[EAM (force field)] intermetallic Ti3Mo2 [R-3m] (remark: without LO-TO splitting): highest phonon wavenumber at q = 0 (without LO–TO splitting) = 299 1/cm